Calculated properties

## monoclinic Ni-Ir-Ga compound Ni5IrGa6 (space group C2/m, monoclinic)
DFT (r2SCAN) results
plasma frequency: 5.01 eV
RMS Fermi velocity: 4.91 ×10⁵ m/s
λ × ρ_0: 10.8 ×10⁻¹⁶ Ω m²
smallest principal plasma frequency: 4.56 eV
Drude plasma energy (maximum over directions): 5.41 eV
ρλ product along the best axis: 9.66 ×10⁻¹⁶ Ω m²

## orthorhombic Eu-Ir-In compound EuIrIn4 (space group Pmma, orthorhombic)
DFT (r2SCAN) results
Bader partial charge averaged over Eu sites: 1.27 e
Bader partial charge averaged over Ir sites: -1.43 e
Bader partial charge averaged over In sites: 0.04 e

## cubic Mg4B6O12S (space group I-43m, cubic)
hybrid DFT (HSE06) results
calculated direct gap E_g^dir: 7.29 eV
calculated band gap with SOC: 7.28 eV

## EuPdGe3 (space group I4mm)
DFT (r2SCAN) results
cell volume per atom: 20 A^3/atom

## Ti5Ru6In (space group Immm)
DFT (r2SCAN) results
bare intraband plasma frequency ħω_p: 3.45 eV
unscreened plasma energy (minimum over polarisation directions): 3.23 eV
energy of the lowest plasmon mode: 12.65 eV
α_s (opaque sample): 44 %
T_vis of a 10 nm film: 11 %
spectral width of the indefinite-permittivity range: 0.00 eV

## orthorhombic Sc2GaB2 (scandium gallium boride) (space group Cmmm, orthorhombic)
DFT (r2SCAN) results
Im ε_inter at ħω = 0.5 eV: 35
Im ε_inter at ħω = 0.75 eV: 35
Im ε_inter at ħω = 1 eV: 22
Im ε_inter at ħω = 1.25 eV: 17
Im ε_inter at ħω = 1.5 eV: 14
Im ε_inter at ħω = 2 eV: 13

## tetragonal MgHg4Se5 (magnesium mercury selenide) (space group I-4m2, tetragonal)
hybrid DFT (HSE06) results
calculated E_g: 0.4 eV

## rhombohedral Y-Ag-Al compound Y3Ag2Al7 (space group R-3m, rhombohedral)
DFT (r2SCAN) results
mean imaginary part of the interband dielectric function from 800 to 2500 nm: 27

## tetragonal Cs4ReO5 (cesium rhenium oxide) (space group I4, tetragonal)
r²SCAN+rVV10 results
shortest Re–O distance: 1.76 Å
shortest Cs–O distance: 2.86 Å

## rhombohedral Y3PdO6 (yttrium palladium oxide) (space group R-3, rhombohedral)
r²SCAN shifted to the HSE06 gap results
n(E ⊥ c) at 589 nm: 2.23
refractive index n_c at 589 nm: 2.20

## Na4Tb3YSe8 (space group R-3m)
hybrid DFT (HSE06) results
remark: 4f levels left out
calculated E_g: 2.6 eV

## tetragonal Hf-Ta-Ag compound Hf2TaAg (space group P4/mmm, tetragonal)
DFT (r2SCAN) results
ρλ along the worst axis: 34.0 ×10⁻¹⁶ Ω m²

## FeRuIrSi (space group F-43m)
DFT (r2SCAN) results
Fermi-level DOS including spin-orbit effects: 0.54 per eV per atom
cohesive energy including spin-orbit coupling: 5.87 eV/atom

## Zr2Cu3Zn (space group P63/mmc)
DFT (r2SCAN) results
plasma frequency: 3.57 eV
RMS Fermi velocity: 3.07 ×10⁵ m/s
λ × ρ_0: 13.0 ×10⁻¹⁶ Ω m²
smallest principal plasma frequency: 3.51 eV
Drude plasma energy (maximum over directions): 3.67 eV
ρλ product along the best axis: 12.5 ×10⁻¹⁶ Ω m²

## BaIn2Sb2 (space group R-3m)
r²SCAN+rVV10 results
remark: metallic, and in good metals electrons carry most of the heat
Pugh's ratio B/G: 1.76
v_l: 3.50 km s⁻¹
transverse elastic wave velocity v_t: 1.99 km s⁻¹
v_m: 2.22 km s⁻¹
characteristic Debye temperature Θ: 201 K
minimum lattice thermal conductivity: 0.39 W/m·K

## orthorhombic GdCrO3 (gadolinium chromium oxide) (space group Pnma, orthorhombic)
r²SCAN+U results
shear modulus μ: 102 GPa
E-modulus: 262 GPa
Poisson's ratio σ: 0.28
ρ: 7.63 g/cm^3
bulk modulus of elasticity: 203 GPa
universal anisotropy factor A_U: 0.17
measured: density = 7.662 g/cm³ (perovskite, from unit-cell volume)